CuAg<sub>3</sub>O<sub>2</sub> (R-3m)
functional: PET-OMAD-S (machine-learned potential)
average volume per atom: 16.1 Å³/atom

InAl2N3 (I-4m2)
functional: DFT-PBEsol
remark: without LO-TO splitting
ω<sub>max</sub>(Γ): 714 cm-1

NbB (Cmcm), using the WB cell parameters
functional: DFT-r2SCAN
near-Fermi-level density of states (DOS, window half-width ≈ 0.2 eV): 0.202 states/eV per atom
mean Fermi speed: 6.826 10⁵ m/s
direction-averaged Drude plasma frequency: 5.335 eV
ρ<sub>0λ</sub> averaged over transport directions: 13.21 10⁻¹⁶ Ω m²

chalcopyrite-type LiPN<sub>2</sub>, at 15 GPa
functional: PBE0@PBE
calculated direct band gap: 6.413 eV

SrPd (Cmcm), on the lattice of LaPd
functional: DFT-PBEsol
mean nearest-neighbour (NN) spacing: 2.920 Å
Sr-site bond length averaged over the 7 nearest neighbours: 3.092 Å

AlIrAgCu (P3m1)
functional: DFT-PBEsol
Debye characteristic temperature from elastic data: 341.7 K

HfTaN<sub>2</sub> (P-6m2)
functional: DFT-PBEsol
average volume per atom: 10.9 Å³/atom

K<sub>2</sub>PdC<sub>2</sub> (P-3m1), ε_[0001] = +1%, uniaxial
functional: DFT-PBEsol
electron effective mass m*: 0.38 mₑ